{"formula": "W2S3Se", "sg": "P3m1", "case": "I substituting for Se (site 1 of 2), 1 in 6", "xc": "r²SCAN+D3(BJ)", "lattice constant a [Å]": 3.204, "lattice parameter c [Å]": 25.35, "average distance from the dopant site to its 3 nearest neighbors [Å]": 2.805, "volume change per atom [%]": 1.130}
{"formula": "ordered NaCl0.8Br0.2", "sg": "R-3m", "xc": "DFT-PBEsol", "lattice constant a [Å]": 4.013, "lattice parameter c [Å]": 49.17, "theoretical density [g/cm^3]": 2.445, "mean NN distance [Å]": 2.828, "smallest interatomic separation [Å]": 2.818}